Relaxed structures from a DFT study of these cases:
- the reaction Hf(CF3COO)3* + F* + CF3COOH(g) → Hf(CF3COO)4* + HF(g) at a top Hf atom (originally bonded to 6 F; already out on the surface, 6.3 Å from its lattice site) on fluorinated monoclinic HfO2(-111), with 18.3 F per nm²
- the reaction Hf(CF3COO)4* → Hf vacancy + Hf(CF3COO)4(g) at a top Hf atom (originally bonded to 6 F; already out on the surface, 6.3 Å from its lattice site) on fluorinated monoclinic HfO2(-111), with 18.3 F per nm²
- the reaction Hf* + 4 F* → Hf vacancy + HfF4(g) at a top Hf atom (originally bonded to 6 F; already out on the surface, 6.3 Å from its lattice site) on fluorinated monoclinic HfO2(-111), with 18.3 F per nm²
- the reaction Hf* + 4 F* + 4 CF3COOH(g) → Hf vacancy + Hf(CF3COO)4(g) + 4 HF(g) at a top Hf atom (originally bonded to 6 F; already out on the surface, 6.3 Å from its lattice site) on fluorinated monoclinic HfO2(-111), with 18.3 F per nm²
- a top Hf atom (originally bonded to 6 F; already out on the surface, 6.3 Å from its lattice site) carrying 3 CF3COO (the surface has 3 F fewer) on fluorinated monoclinic HfO2(-111), with 18.3 F per nm²
- a top Hf atom (originally bonded to 6 F; already out on the surface, 6.3 Å from its lattice site) carrying 4 CF3COO (the surface has 4 F fewer) on fluorinated monoclinic HfO2(-111), with 18.3 F per nm²

They can include metastable forms and reference structures, such as a clean host or a free molecule. Learned potentials proposed many of the starting structures, and made any amorphous part.

A slab (C8F56Hf36O56), relaxed in r2SCAN+rVV10 with the first 48 atoms held:
156
Lattice="11.8704 0 0 -4.9449 11.0328 0 0 0 30" pbc="T T F"
F 9.338 1.95 6.002
F 3.736 5.632 6
F -1.868 9.308 6
F 6.496 1.331 6.55
F 0.893 5.012 6.549
F 7.156 8.689 6.55
F 2.478 2.904 6.79
F 8.741 6.584 6.793
F 3.136 10.257 6.793
F -0.059 2.375 6.91
F 6.208 6.051 6.912
F 0.603 9.726 6.913
F 7.902 3.656 7.112
F 2.297 7.333 7.113
F -3.308 11.009 7.113
F 10.588 0.273 7.436
F 4.982 3.952 7.436
F -0.624 7.63 7.437
O 4.238 0.622 7.831
Hf 9.644 2.478 7.787
O -1.368 4.301 7.831
Hf 4.039 6.155 7.787
O 4.898 7.978 7.832
Hf -1.566 9.832 7.787
Hf 6.326 0.195 8.047
Hf 0.721 3.875 8.045
Hf 6.986 7.552 8.046
Hf 3.796 2.488 8.232
Hf -1.809 6.166 8.234
Hf 4.457 9.844 8.233
F 8.348 0.873 8.5
F 2.743 4.551 8.499
F -2.862 8.229 8.502
Hf 0.484 0.349 8.714
Hf 6.749 4.027 8.713
Hf 1.143 7.705 8.713
F 1.806 2.053 8.871
O 5.873 2.157 8.941
F 8.072 5.729 8.873
O 0.267 5.835 8.941
F 2.467 9.407 8.875
O 6.533 9.512 8.942
O -0.677 2.062 9.205
O 5.588 5.74 9.205
O -0.017 9.419 9.206
O 8.494 3.226 9.455
O 2.889 6.904 9.455
O -2.716 10.583 9.456
O 3.788 2.902 10.182
O -1.788 6.569 10.177
O 4.483 10.294 10.166
O 6.596 0.199 10.472
O 1.002 3.867 10.514
O 7.257 7.569 10.483
O 0.211 0.262 10.804
O 6.469 3.936 10.822
O 0.884 7.614 10.826
Hf 5.483 1.979 11.099
Hf -0.1 5.658 11.124
Hf 6.151 9.339 11.115
Hf -0.285 2.306 11.249
O 4.85 7.789 11.244
O 4.205 0.414 11.269
O -1.376 4.088 11.338
Hf 5.969 6.006 11.295
Hf 0.373 9.677 11.302
Hf 8.527 3.497 11.517
O 4.015 5.356 11.543
Hf 2.928 7.146 11.506
O -1.573 9.043 11.524
Hf -2.676 10.827 11.506
O 9.648 1.702 11.579
Hf 8.37 0.122 11.705
Hf -2.85 7.482 11.712
Hf 2.763 3.771 11.78
O 8.03 5.55 11.964
O 2.442 9.232 11.991
O 1.725 1.827 12.058
O 7.222 1.883 12.308
O -3.969 9.276 12.321
O 1.636 5.586 12.364
O 4.43 2.819 12.667
O -1.126 6.567 12.66
O 5.109 10.235 12.659
O 5.986 6.342 13.322
F -0.263 2.47 13.362
O 0.438 9.944 13.37
O 8.62 3.646 13.568
O 3.213 7.391 13.603
O -2.289 10.965 13.609
O -3.22 7.309 13.805
O 8.041 0.031 13.877
O 2.333 3.588 13.934
F 6.299 3.755 14.148
Hf 7.67 5.428 14.063
Hf 2.176 9.155 14.078
Hf 1.464 1.59 14.174
O 0.186 0.036 14.342
Hf 7.707 2.032 14.496
F -0.026 5.121 14.485
F 0.794 7.443 14.458
F 6.175 8.69 14.514
F 5.635 1.329 14.562
Hf 2.008 5.607 14.638
Hf -3.562 9.296 14.599
Hf 4.366 3.288 14.691
Hf -1.263 6.829 14.661
Hf 5.17 10.789 14.655
O 4.037 5.218 14.852
O -1.48 8.783 14.966
Hf 4.845 7.063 15.102
Hf -0.689 10.635 15.126
F 3.299 1.633 15.267
O 9.606 1.59 15.266
F 3.925 9.206 15.31
F 9.215 5.559 15.366
F 6.551 5.937 15.687
F 1.184 9.727 15.733
F 2.792 7.083 15.928
O 0.812 2.248 16.005
F 8.008 3.547 15.98
F -2.783 10.669 15.961
F 8.019 8.29 16.198
F 1.707 4.79 16.342
F 7.456 1.315 16.422
F 5.155 3.167 16.418
O -0.795 6.327 16.74
O 5.82 10.35 16.66
F 4.5 0.057 16.943
F 5.12 7.554 16.911
C 0.546 2.11 17.223
Hf 9.189 2.397 17.287
O -1.659 4.306 17.25
C -1.207 5.442 17.53
O -0.593 2.014 17.697
F 2.855 2.404 17.756
C 5.254 10.56 17.76
O 9.3 0.377 17.961
C 1.695 2.012 18.261
O 7.57 3.046 18.536
F 1.79 0.735 18.648
F 6.777 9.01 18.725
C -1.169 5.797 19.039
C 5.717 9.749 18.995
F -0.752 7.034 19.248
F 1.406 2.762 19.32
F 4.72 8.976 19.419
O 9.476 2.648 19.513
F -2.411 5.67 19.541
C 8.285 3.019 19.586
F -0.366 4.947 19.678
F 6.029 10.617 19.967
F 6.99 4.587 20.774
C 7.647 3.438 20.922
F 6.779 2.494 21.302
F 8.572 3.582 21.863

A slab (C8F56Hf36O56), relaxed in r2SCAN+rVV10 with the first 48 atoms held:
156
Lattice="11.8704 0 0 -4.9449 11.0328 0 0 0 30" pbc="T T F"
F 9.338 1.95 6.002
F 3.736 5.632 6
F -1.868 9.308 6
F 6.496 1.331 6.55
F 0.893 5.012 6.549
F 7.156 8.689 6.55
F 2.478 2.904 6.79
F 8.741 6.584 6.793
F 3.136 10.257 6.793
F -0.059 2.375 6.91
F 6.208 6.051 6.912
F 0.603 9.726 6.913
F 7.902 3.656 7.112
F 2.297 7.333 7.113
F -3.308 11.009 7.113
F 10.588 0.273 7.436
F 4.982 3.952 7.436
F -0.624 7.63 7.437
O 4.238 0.622 7.831
Hf 9.644 2.478 7.787
O -1.368 4.301 7.831
Hf 4.039 6.155 7.787
O 4.898 7.978 7.832
Hf -1.566 9.832 7.787
Hf 6.326 0.195 8.047
Hf 0.721 3.875 8.045
Hf 6.986 7.552 8.046
Hf 3.796 2.488 8.232
Hf -1.809 6.166 8.234
Hf 4.457 9.844 8.233
F 8.348 0.873 8.5
F 2.743 4.551 8.499
F -2.862 8.229 8.502
Hf 0.484 0.349 8.714
Hf 6.749 4.027 8.713
Hf 1.143 7.705 8.713
F 1.806 2.053 8.871
O 5.873 2.157 8.941
F 8.072 5.729 8.873
O 0.267 5.835 8.941
F 2.467 9.407 8.875
O 6.533 9.512 8.942
O -0.677 2.062 9.205
O 5.588 5.74 9.205
O -0.017 9.419 9.206
O 8.494 3.226 9.455
O 2.889 6.904 9.455
O -2.716 10.583 9.456
O 3.793 2.9 10.177
O -1.784 6.571 10.194
O 4.484 10.291 10.166
O 6.585 0.199 10.459
O 1.005 3.883 10.523
O 7.277 7.571 10.507
O 0.202 0.248 10.802
O 6.473 3.943 10.828
O 0.886 7.617 10.822
Hf 5.463 1.983 11.122
Hf -0.101 5.662 11.128
Hf 6.155 9.344 11.13
Hf -0.284 2.308 11.242
O 4.852 7.798 11.23
O 4.191 0.41 11.261
O -1.375 4.088 11.334
Hf 5.985 6.013 11.3
Hf 0.367 9.683 11.294
Hf 8.527 3.486 11.506
O 4.024 5.38 11.536
Hf 2.937 7.167 11.491
O -1.572 9.03 11.542
Hf -2.683 10.818 11.509
O 9.647 1.697 11.563
Hf 8.366 0.126 11.691
Hf 2.786 3.775 11.765
Hf -2.841 7.467 11.758
O 1.704 1.809 12.03
O 8.072 5.534 11.977
O 2.433 9.245 11.979
O 7.201 1.86 12.296
O 1.648 5.625 12.387
O -3.965 9.266 12.353
O 4.407 2.813 12.695
O -1.071 6.533 12.716
O 5.097 10.238 12.671
F -0.288 2.493 13.35
O 6.104 6.452 13.291
O 0.428 9.984 13.361
O 8.576 3.581 13.539
O 3.202 7.437 13.613
O -2.305 10.986 13.616
O 2.275 3.595 13.81
O 8.028 0.048 13.873
O -3.175 7.3 13.876
Hf 1.451 1.621 14.149
F 6.26 3.773 14.142
Hf 7.711 5.394 14.068
Hf 2.161 9.203 14.06
O 0.172 0.066 14.362
Hf 7.641 2.034 14.481
O 4.173 5.303 14.495
Hf 2.131 5.621 14.532
F 0.834 7.486 14.466
F 6.182 8.742 14.536
F 5.583 1.359 14.588
Hf -3.555 9.319 14.62
Hf -1.206 6.874 14.711
Hf 5.153 10.831 14.674
Hf 4.291 3.371 14.784
F 0.168 5.216 14.929
Hf 4.906 7.105 15.042
O -1.472 8.825 14.971
F 9.474 5.304 15.077
Hf -0.702 10.685 15.131
O 9.537 1.613 15.288
F 3.248 1.665 15.278
F 3.909 9.203 15.311
F 6.608 5.961 15.67
F 1.181 9.764 15.728
F 7.935 3.612 15.95
O 0.752 2.301 15.973
F 2.839 6.904 15.965
F -2.785 10.684 15.985
F 2.611 4.304 16.061
F 8.01 8.326 16.228
F 7.388 1.365 16.433
F 5.193 3.267 16.448
O 5.76 10.405 16.688
F 4.506 0.098 16.946
O -1.191 6.516 16.867
F 5.14 7.525 16.874
C 0.442 2.249 17.183
Hf 9.064 2.464 17.299
O -1.972 4.469 17.393
O -0.714 2.214 17.628
C -1.713 5.667 17.636
F 2.756 2.127 17.807
C 5.189 10.621 17.786
O 9.256 0.454 17.994
C 1.534 2.257 18.286
O 7.412 2.967 18.573
F 6.692 9.057 18.762
F 1.44 3.417 18.947
C 5.605 9.767 19.01
F 1.289 1.256 19.136
C -2.055 6.158 19.067
F -1.992 7.474 19.169
F 4.598 8.955 19.335
F 8.574 5.757 19.39
O 9.357 2.716 19.526
C 8.138 2.98 19.615
F -1.197 5.606 19.93
F 5.844 10.585 20.04
F 6.479 4.131 20.844
C 7.495 3.286 20.978
F 7.037 2.138 21.498
F 8.391 3.805 21.813

A slab (C8F56Hf36O56), relaxed in r2SCAN+rVV10 with the first 48 atoms held:
156
Lattice="11.8704 0 0 -4.9449 11.0328 0 0 0 30" pbc="T T F"
F 9.338 1.95 6.002
F 3.736 5.632 6
F -1.868 9.308 6
F 6.496 1.331 6.55
F 0.893 5.012 6.549
F 7.156 8.689 6.55
F 2.478 2.904 6.79
F 8.741 6.584 6.793
F 3.136 10.257 6.793
F -0.059 2.375 6.91
F 6.208 6.051 6.912
F 0.603 9.726 6.913
F 7.902 3.656 7.112
F 2.297 7.333 7.113
F -3.308 11.009 7.113
F 10.588 0.273 7.436
F 4.982 3.952 7.436
F -0.624 7.63 7.437
O 4.238 0.622 7.831
Hf 9.644 2.478 7.787
O -1.368 4.301 7.831
Hf 4.039 6.155 7.787
O 4.898 7.978 7.832
Hf -1.566 9.832 7.787
Hf 6.326 0.195 8.047
Hf 0.721 3.875 8.045
Hf 6.986 7.552 8.046
Hf 3.796 2.488 8.232
Hf -1.809 6.166 8.234
Hf 4.457 9.844 8.233
F 8.348 0.873 8.5
F 2.743 4.551 8.499
F -2.862 8.229 8.502
Hf 0.484 0.349 8.714
Hf 6.749 4.027 8.713
Hf 1.143 7.705 8.713
F 1.806 2.053 8.871
O 5.873 2.157 8.941
F 8.072 5.729 8.873
O 0.267 5.835 8.941
F 2.467 9.407 8.875
O 6.533 9.512 8.942
O -0.677 2.062 9.205
O 5.588 5.74 9.205
O -0.017 9.419 9.206
O 8.494 3.226 9.455
O 2.889 6.904 9.455
O -2.716 10.583 9.456
O 3.788 2.901 10.184
O -1.787 6.568 10.175
O 4.483 10.296 10.164
O 6.597 0.202 10.472
O 1.004 3.864 10.517
O 7.256 7.567 10.479
O 0.21 0.263 10.803
O 6.469 3.935 10.821
O 0.883 7.613 10.827
Hf 5.483 1.981 11.1
Hf -0.1 5.658 11.125
Hf 6.153 9.336 11.107
O 4.851 7.787 11.241
O 4.205 0.416 11.266
Hf -0.284 2.304 11.254
O -1.376 4.087 11.334
Hf 5.969 6.004 11.295
Hf 0.371 9.678 11.302
Hf 8.528 3.503 11.519
O 4.015 5.354 11.545
Hf 2.929 7.145 11.506
O -1.572 9.046 11.527
Hf -2.678 10.832 11.507
O 9.649 1.703 11.589
Hf 8.367 0.122 11.7
Hf -2.85 7.482 11.705
Hf 2.762 3.767 11.785
O 8.027 5.552 11.963
O 2.439 9.232 11.988
O 1.724 1.824 12.065
O 7.224 1.888 12.31
O -3.969 9.279 12.314
O 1.638 5.583 12.366
O 5.104 10.226 12.648
O 4.432 2.817 12.673
O -1.132 6.564 12.654
O 5.985 6.341 13.323
F -0.249 2.486 13.37
O 0.437 9.953 13.368
O 8.626 3.662 13.572
O 3.215 7.395 13.601
O -2.284 10.977 13.611
O -3.224 7.315 13.792
O 8.038 0.028 13.871
O 2.33 3.578 13.939
F 6.305 3.753 14.142
Hf 7.669 5.438 14.072
Hf 2.17 9.154 14.075
Hf 1.463 1.587 14.193
O 0.184 0.032 14.315
F 0.791 7.443 14.432
Hf 7.713 2.034 14.484
F -0.036 5.115 14.461
F 6.165 8.687 14.499
F 5.644 1.333 14.579
Hf 1.995 5.6 14.634
Hf -3.565 9.296 14.59
Hf 5.17 10.77 14.632
Hf 4.371 3.288 14.694
Hf -1.269 6.834 14.658
O 4.026 5.214 14.843
O -1.484 8.786 14.962
Hf 4.834 7.06 15.097
Hf -0.69 10.636 15.126
O 9.637 1.594 15.199
F 3.302 1.642 15.285
F 3.915 9.206 15.31
F 9.173 5.628 15.419
F 6.522 5.918 15.687
F 1.176 9.72 15.732
F 2.776 7.069 15.926
F 8.027 3.541 15.984
F -2.793 10.674 15.954
O 0.797 2.182 16.062
F 8.003 8.29 16.181
F 1.696 4.752 16.326
F 7.524 1.304 16.419
F 5.2 3.196 16.412
O 5.843 10.353 16.635
O -0.707 6.335 16.69
F 4.495 0.06 16.941
F 5.11 7.568 16.899
O -1.461 4.245 17.032
Hf 9.301 2.385 17.198
C 0.588 2.109 17.295
C -1 5.344 17.41
O -0.54 2.035 17.817
F 2.896 2.501 17.75
C 5.324 10.564 17.758
O 9.41 0.409 18.003
F 7.999 5.55 18.131
C 1.773 2.06 18.295
F 1.931 0.789 18.673
O 8.24 2.99 18.702
F 6.832 8.954 18.654
C -0.722 5.549 18.921
F 5.988 5.633 18.935
C 5.809 9.727 18.97
C 7.109 3.551 19.133
C 7.186 5.101 19.112
F 0.595 5.637 19.11
F -1.298 6.668 19.348
F 1.484 2.798 19.361
F 4.805 8.988 19.431
O 6.153 2.977 19.546
F -1.19 4.52 19.631
F 6.192 10.58 19.93
F 7.689 5.532 20.277

A slab (C8F56Hf36O56), relaxed in r2SCAN+rVV10 with the first 48 atoms held:
156
Lattice="11.8704 0 0 -4.9449 11.0328 0 0 0 30" pbc="T T F"
F 9.338 1.95 6.002
F 3.736 5.632 6
F -1.868 9.308 6
F 6.496 1.331 6.55
F 0.893 5.012 6.549
F 7.156 8.689 6.55
F 2.478 2.904 6.79
F 8.741 6.584 6.793
F 3.136 10.257 6.793
F -0.059 2.375 6.91
F 6.208 6.051 6.912
F 0.603 9.726 6.913
F 7.902 3.656 7.112
F 2.297 7.333 7.113
F -3.308 11.009 7.113
F 10.588 0.273 7.436
F 4.982 3.952 7.436
F -0.624 7.63 7.437
O 4.238 0.622 7.831
Hf 9.644 2.478 7.787
O -1.368 4.301 7.831
Hf 4.039 6.155 7.787
O 4.898 7.978 7.832
Hf -1.566 9.832 7.787
Hf 6.326 0.195 8.047
Hf 0.721 3.875 8.045
Hf 6.986 7.552 8.046
Hf 3.796 2.488 8.232
Hf -1.809 6.166 8.234
Hf 4.457 9.844 8.233
F 8.348 0.873 8.5
F 2.743 4.551 8.499
F -2.862 8.229 8.502
Hf 0.484 0.349 8.714
Hf 6.749 4.027 8.713
Hf 1.143 7.705 8.713
F 1.806 2.053 8.871
O 5.873 2.157 8.941
F 8.072 5.729 8.873
O 0.267 5.835 8.941
F 2.467 9.407 8.875
O 6.533 9.512 8.942
O -0.677 2.062 9.205
O 5.588 5.74 9.205
O -0.017 9.419 9.206
O 8.494 3.226 9.455
O 2.889 6.904 9.455
O -2.716 10.583 9.456
O 3.788 2.901 10.184
O -1.787 6.569 10.175
O 4.483 10.296 10.164
O 6.597 0.202 10.472
O 1.003 3.864 10.517
O 7.256 7.568 10.478
O 0.21 0.263 10.803
O 6.469 3.935 10.821
O 0.883 7.613 10.827
Hf 5.483 1.981 11.1
Hf -0.1 5.658 11.125
Hf 6.153 9.336 11.107
O 4.851 7.787 11.241
O 4.205 0.416 11.266
Hf -0.284 2.304 11.254
O -1.376 4.087 11.334
Hf 5.969 6.004 11.295
Hf 0.371 9.678 11.302
Hf 8.528 3.503 11.519
O 4.015 5.354 11.544
Hf 2.929 7.144 11.506
O -1.572 9.046 11.527
Hf -2.677 10.831 11.507
O 9.649 1.702 11.589
Hf 8.367 0.122 11.7
Hf -2.849 7.482 11.705
Hf 2.761 3.767 11.785
O 8.027 5.552 11.963
O 2.439 9.232 11.988
O 1.724 1.825 12.065
O 7.224 1.888 12.311
O -3.969 9.279 12.314
O 1.638 5.583 12.365
O 5.104 10.226 12.648
O 4.432 2.818 12.674
O -1.132 6.564 12.654
O 5.984 6.341 13.323
F -0.249 2.486 13.37
O 0.437 9.953 13.368
O 8.626 3.662 13.572
O 3.214 7.395 13.601
O -2.284 10.976 13.611
O -3.224 7.315 13.792
O 8.038 0.028 13.871
O 2.33 3.579 13.94
F 6.305 3.754 14.142
Hf 7.669 5.439 14.071
Hf 2.17 9.154 14.076
Hf 1.464 1.588 14.193
O 0.185 0.032 14.315
F 0.791 7.443 14.433
Hf 7.713 2.034 14.484
F -0.036 5.115 14.461
F 6.165 8.687 14.499
F 5.644 1.332 14.578
Hf 1.995 5.601 14.636
Hf -3.565 9.296 14.591
Hf 5.17 10.77 14.632
Hf 4.371 3.288 14.694
Hf -1.27 6.833 14.658
O 4.026 5.214 14.846
O -1.484 8.785 14.962
Hf 4.834 7.06 15.098
Hf -0.69 10.636 15.126
O 9.637 1.594 15.199
F 3.302 1.641 15.284
F 3.916 9.206 15.31
F 9.173 5.626 15.418
F 6.522 5.92 15.686
F 1.176 9.72 15.732
F 2.776 7.07 15.926
F 8.028 3.539 15.985
F -2.793 10.673 15.954
O 0.797 2.184 16.06
F 8.003 8.289 16.181
F 1.695 4.755 16.328
F 7.524 1.302 16.419
F 5.203 3.194 16.412
O 5.846 10.352 16.634
O -0.709 6.334 16.691
F 4.496 0.062 16.94
F 5.109 7.571 16.899
O -1.461 4.243 17.034
Hf 9.301 2.383 17.197
C 0.589 2.113 17.294
C -1.004 5.343 17.411
F 2.897 2.514 17.744
O -0.538 2.033 17.816
C 5.325 10.561 17.757
O 9.41 0.406 18.001
F 7.991 5.538 18.131
C 1.775 2.075 18.293
F 1.937 0.807 18.682
O 8.24 2.985 18.703
F 6.826 8.946 18.656
C -0.73 5.551 18.923
F 5.954 5.595 18.871
C 5.807 9.724 18.969
C 7.101 3.535 19.127
C 7.155 5.086 19.091
F 0.585 5.663 19.113
F 1.485 2.821 19.354
F -1.327 6.659 19.351
F 4.798 8.989 19.432
O 6.152 2.952 19.543
F -1.18 4.514 19.632
F 6.193 10.577 19.928
F 7.613 5.54 20.266

A slab (C8F56Hf36O56), relaxed in r2SCAN+rVV10 with the first 48 atoms held:
156
Lattice="11.8704 0 0 -4.9449 11.0328 0 0 0 30" pbc="T T F"
F 9.338 1.95 6.002
F 3.736 5.632 6
F -1.868 9.308 6
F 6.496 1.331 6.55
F 0.893 5.012 6.549
F 7.156 8.689 6.55
F 2.478 2.904 6.79
F 8.741 6.584 6.793
F 3.136 10.257 6.793
F -0.059 2.375 6.91
F 6.208 6.051 6.912
F 0.603 9.726 6.913
F 7.902 3.656 7.112
F 2.297 7.333 7.113
F -3.308 11.009 7.113
F 10.588 0.273 7.436
F 4.982 3.952 7.436
F -0.624 7.63 7.437
O 4.238 0.622 7.831
Hf 9.644 2.478 7.787
O -1.368 4.301 7.831
Hf 4.039 6.155 7.787
O 4.898 7.978 7.832
Hf -1.566 9.832 7.787
Hf 6.326 0.195 8.047
Hf 0.721 3.875 8.045
Hf 6.986 7.552 8.046
Hf 3.796 2.488 8.232
Hf -1.809 6.166 8.234
Hf 4.457 9.844 8.233
F 8.348 0.873 8.5
F 2.743 4.551 8.499
F -2.862 8.229 8.502
Hf 0.484 0.349 8.714
Hf 6.749 4.027 8.713
Hf 1.143 7.705 8.713
F 1.806 2.053 8.871
O 5.873 2.157 8.941
F 8.072 5.729 8.873
O 0.267 5.835 8.941
F 2.467 9.407 8.875
O 6.533 9.512 8.942
O -0.677 2.062 9.205
O 5.588 5.74 9.205
O -0.017 9.419 9.206
O 8.494 3.226 9.455
O 2.889 6.904 9.455
O -2.716 10.583 9.456
O 3.799 2.896 10.185
O -1.796 6.571 10.177
O 4.474 10.288 10.169
O 6.604 0.192 10.485
O 1.006 3.876 10.523
O 7.251 7.556 10.478
O 0.208 0.258 10.804
O 6.476 3.938 10.817
O 0.88 7.614 10.825
Hf 5.49 1.977 11.099
Hf -0.115 5.662 11.122
Hf 6.156 9.328 11.095
Hf -0.282 2.306 11.244
O 4.208 0.416 11.264
O -1.383 4.086 11.306
Hf 5.968 5.996 11.305
O 4.854 7.785 11.255
Hf 0.371 9.675 11.312
Hf 8.531 3.507 11.526
O 4.007 5.362 11.533
Hf 2.93 7.157 11.498
O -1.569 9.028 11.533
Hf -2.673 10.812 11.493
O 9.655 1.699 11.588
Hf 8.37 0.115 11.724
Hf -2.862 7.463 11.735
Hf 2.777 3.771 11.777
O 1.764 1.815 12.022
O 8.007 5.552 11.995
O 2.434 9.219 12.018
O 7.233 1.892 12.297
O -3.979 9.256 12.308
O 1.638 5.601 12.358
O 5.103 10.204 12.647
O 4.506 2.871 12.69
O -1.175 6.531 12.658
F -0.163 2.588 13.32
O 5.94 6.28 13.347
O 0.449 10.005 13.375
O 8.652 3.69 13.6
O 3.222 7.36 13.614
O -2.282 10.932 13.571
O 2.384 3.629 13.884
O -3.244 7.319 13.856
O 3.091 11.028 13.924
Hf 1.498 1.593 14.125
Hf 7.616 5.4 14.122
Hf 2.151 9.135 14.112
F 0.748 7.464 14.192
O 0.189 0.05 14.268
Hf 7.693 2.098 14.462
F -0.012 5.137 14.463
Hf 1.993 5.622 14.53
F 6.14 8.715 14.527
F 5.672 1.321 14.647
F 9.774 1.651 14.614
Hf -3.541 9.324 14.568
Hf 5.179 10.72 14.619
Hf 4.501 3.345 14.709
O 6.444 3.751 14.691
Hf -1.292 6.82 14.671
O 4.007 5.246 14.958
O -1.509 8.795 14.951
F 3.353 1.654 15.108
Hf 4.821 7.074 15.133
Hf -0.696 10.645 15.101
F 3.923 9.16 15.344
F 9.215 5.544 15.479
F 6.622 6.2 15.736
F 1.107 9.655 15.757
F 0.87 2.264 15.877
F 2.538 7.1 15.884
F -2.746 10.763 15.91
F 7.816 1.734 16.325
F 1.638 4.652 16.312
F 7.884 8.58 16.266
F -1.068 3.74 16.551
O -0.4 6.725 16.563
O 5.641 10.979 16.623
O 4.386 3.199 16.788
F 4.534 0.233 16.886
F 4.884 7.422 16.987
Hf 0.442 3.406 17.657
C 11.005 0.33 17.756
C 3.743 2.738 17.774
C -0.029 6.561 17.756
O 2.512 2.679 17.891
O -0.222 1.351 18.011
F -0.868 8.728 18.215
O 0.315 5.501 18.296
F 1.263 8.387 18.46
C 0.049 7.846 18.618
F 5.844 2.036 18.659
F 4.48 9.961 18.821
F 6.567 9.37 18.894
C 5.73 10.407 18.932
C 4.587 2.293 18.994
O -1.221 3.51 19.177
F 4.054 1.229 19.579
O 0.848 3.31 19.834
F 4.579 3.315 19.869
F -0.141 7.577 19.901
F 10.811 0.001 20.097
C -0.379 3.415 20.102
C -0.832 3.475 21.569
F 9.766 3.104 21.692
F -0.711 4.74 22
F -0.076 2.691 22.333

A slab (C8F56Hf36O56), relaxed in r2SCAN+rVV10 with the first 48 atoms held:
156
Lattice="11.8704 0 0 -4.9449 11.0328 0 0 0 30" pbc="T T F"
F 9.338 1.95 6.002
F 3.736 5.632 6
F -1.868 9.308 6
F 6.496 1.331 6.55
F 0.893 5.012 6.549
F 7.156 8.689 6.55
F 2.478 2.904 6.79
F 8.741 6.584 6.793
F 3.136 10.257 6.793
F -0.059 2.375 6.91
F 6.208 6.051 6.912
F 0.603 9.726 6.913
F 7.902 3.656 7.112
F 2.297 7.333 7.113
F -3.308 11.009 7.113
F 10.588 0.273 7.436
F 4.982 3.952 7.436
F -0.624 7.63 7.437
O 4.238 0.622 7.831
Hf 9.644 2.478 7.787
O -1.368 4.301 7.831
Hf 4.039 6.155 7.787
O 4.898 7.978 7.832
Hf -1.566 9.832 7.787
Hf 6.326 0.195 8.047
Hf 0.721 3.875 8.045
Hf 6.986 7.552 8.046
Hf 3.796 2.488 8.232
Hf -1.809 6.166 8.234
Hf 4.457 9.844 8.233
F 8.348 0.873 8.5
F 2.743 4.551 8.499
F -2.862 8.229 8.502
Hf 0.484 0.349 8.714
Hf 6.749 4.027 8.713
Hf 1.143 7.705 8.713
F 1.806 2.053 8.871
O 5.873 2.157 8.941
F 8.072 5.729 8.873
O 0.267 5.835 8.941
F 2.467 9.407 8.875
O 6.533 9.512 8.942
O -0.677 2.062 9.205
O 5.588 5.74 9.205
O -0.017 9.419 9.206
O 8.494 3.226 9.455
O 2.889 6.904 9.455
O -2.716 10.583 9.456
O 3.801 2.903 10.181
O -1.788 6.591 10.172
O 4.475 10.296 10.168
O 6.611 0.184 10.49
O 1.009 3.879 10.512
O 7.259 7.559 10.489
O 0.211 0.267 10.803
O 6.477 3.939 10.815
O 0.882 7.619 10.824
Hf 5.496 1.973 11.094
Hf -0.117 5.659 11.109
Hf 6.154 9.337 11.104
O 4.207 0.42 11.237
O 4.855 7.779 11.234
Hf -0.282 2.306 11.252
O -1.385 4.08 11.266
Hf 5.975 5.995 11.294
Hf 0.378 9.681 11.327
Hf 8.537 3.499 11.52
Hf 2.932 7.166 11.492
Hf -2.672 10.838 11.501
O 9.667 1.69 11.627
O 4.011 5.367 11.552
O -1.558 9.04 11.569
Hf 8.373 0.1 11.741
Hf -2.857 7.477 11.726
Hf 2.771 3.775 11.763
O 1.741 1.841 12.043
O 8.027 5.544 11.983
O 2.438 9.208 12.049
O 7.235 1.894 12.288
O -3.962 9.284 12.304
O 1.624 5.602 12.356
O 5.085 10.162 12.64
O 4.493 2.86 12.676
O -1.195 6.474 12.654
F -0.161 2.677 13.333
O 5.991 6.306 13.327
O 0.482 10.084 13.372
O 2.686 0.001 13.57
O 8.704 3.675 13.595
O 3.239 7.33 13.617
O -3.228 7.351 13.843
O 2.401 3.669 13.877
O 8.046 0.021 13.958
F 0.696 7.536 14.003
Hf 7.681 5.401 14.093
O 0.183 0.129 14.201
Hf 1.486 1.656 14.165
Hf 2.14 9.121 14.152
Hf 7.7 2.113 14.457
Hf 2.033 5.685 14.498
F 6.22 8.741 14.492
F 5.65 1.372 14.644
O 6.448 3.795 14.554
Hf -1.295 6.92 14.635
Hf -3.544 9.391 14.565
Hf 5.188 10.754 14.634
Hf 4.51 3.396 14.665
F 0.028 5.257 14.69
F 9.768 1.682 14.791
O -1.505 8.893 14.879
O 4.03 5.297 14.969
Hf 4.925 7.098 15.049
Hf -0.691 10.729 15.078
F 3.33 1.758 15.194
F 3.957 9.105 15.273
F 9.307 5.521 15.434
F 6.702 6.22 15.71
F 2.243 7.25 15.808
F 1.096 9.724 15.758
F 0.764 2.43 15.909
F -2.804 10.861 15.876
F 8.007 8.532 16.233
F 7.69 1.944 16.342
F 1.878 4.658 16.32
F 5.701 10.612 16.47
O -0.617 7.047 16.646
O 4.778 3.167 16.758
F 4.491 0.223 16.904
F 4.768 7.263 16.916
O -0.29 5.116 17.705
C -0.405 6.354 17.667
O 2.909 2.62 17.841
C 4.146 2.756 17.757
Hf 0.979 3.425 17.799
O -1.044 2.633 18.004
O 0.648 1.313 18.382
C -0.587 1.53 18.433
F 9.139 0.521 18.578
F 6.142 1.91 18.736
C 4.977 2.462 19.029
O 2.142 4.941 18.972
C -0.301 7.176 18.978
F 0.831 7.878 18.96
F -1.332 8.009 19.071
C 10.337 0.555 19.156
F 5.898 10.366 19.217
F 5.195 3.645 19.633
F 4.305 1.679 19.864
O 0.859 3.491 19.976
C 1.671 4.457 20.032
F -0.299 6.375 20.048
F 10.187 1.02 20.409
F 2.509 6.264 21.301
C 2.115 4.999 21.401
F 3.145 4.258 21.833
F 1.126 4.915 22.285
